First-principles data

r2SCAN predicts that La2AgAs in Cmcm, orthorhombic has a density of states within about 0.2 eV of the Fermi level of 0.657 states/eV per atom.
HSE06 gives Cu2Ni3Ge2 in R-3m a density of states within about 0.2 eV of the Fermi level of 0.314 states/eV per atom.
r2SCAN gives Fe4CoAl2 in R-3m a density of states within about 0.2 eV of the Fermi level of 0.633 states/eV per atom, a spin polarisation near the Fermi level of -37.16 % and a largest spin moment on one atom of 2.560 μB.
r2SCAN predicts that Nb4Mo(101) in I4/m, tetragonal (thickness t = 8.8 Å) has a density of states within about 0.2 eV of the Fermi level of 1.052 states/eV per atom.